First-principles data

In4PAs2Sb (space group P3m1, no. 156) was studied in LDA, where its theoretical E_g equals 0.00 eV.

Within SevenNet-l3i5 (machine-learned potential), InGaZnO4 (space group R3m) (+2.4% biaxial strain in the (0001) plane, other dimensions held) is found to have an E(ε) − E(0) of 14.25 meV per atom and a direction-averaged in-plane stress σ_ip (positive for tension) of 7.357 GPa.

KSn2AsBr2 (space group P-6m2) (+3.6% shear strain between [0001] and [11-20]) was studied in rev-vdW-DF2, where its E(ε) − E(0) equals 2.307 meV per atom and its shear stress equals 0.661 GPa.

Within LDA, Cu (space group Fm-3m) (+1.6% uniaxial strain along [111]) is found to have a near-Fermi-level density of states (DOS, window half-width ≈ 0.2 eV) of 0.287 states/eV per atom, a Fermi-surface average of v_F of 11.19 10⁵ m/s, an E(ε) − E(0) of 1.617 meV per atom and a stress along the uniaxial loading direction (positive for tension) of 3.448 GPa.

Within BLYP, Al4Ba (space group I4/mmm, no. 139) is found to have an atomic volume of 25.6 Å³ per atom.

Within PET-OMat-S (machine-learned potential), CrLi2F6 (space group P42/mnm, no. 136) is found to have a bulk modulus K of 50 GPa.

Li5Ca (space group P6/mmm, no. 191) was studied in SevenNet-0 (machine-learned potential), where its Voigt–Reuss–Hill shear modulus equals 9.40 GPa, its Young's modulus (Voigt–Reuss–Hill average) equals 24.15 GPa, its second-order elastic constant C11 equals 31.95 GPa, its second-order elastic constant C12 equals 12.38 GPa, its second-order elastic constant C13 equals 13.61 GPa and its second-order elastic constant C33 equals 26.12 GPa.

Within PBE, L12-ordered PtFe3 is found to have a unit cell dimension a of 3.744 Å, a ρ of 11.47 g/cm³ and a mean nearest-neighbor separation of 2.648 Å. In the lab, it shows a = 3.73 Å (L1_2, ordered, below 850 C).